According to SevenNet-0 (machine-learned potential), Sr₂HfTiO₆ (Pmm2, orthorhombic) has a formation energy of -3.28 eV per atom.